According to PBEsol ΔSCF on r2SCAN+rVV10 geometries, a surface O atom (bonded to Si, and to C of the adsorbate; accepting an H bond from O; 0.4 Å below the adsorbate-free surface's top heavy atom) beside reacted CH2 (turned into CH3 (with H from the slab, on O)) on amorphous SiO2 with 4.1 OH groups/nm² (θ = 0.69 nm⁻²) (remark: its lab check passed, but had no case like this; one small patch, and a learned potential made the glass; the surface is metastable, as it has a lower form; other products may be lower) has a binding energy Eb of the oxygen 1s level with respect to the vacuum level of the surface without adsorbates (calibrated to one measured line) of 538.71 eV and a ΔBE(O 1s) vs. the substrate peak of 0.55 eV.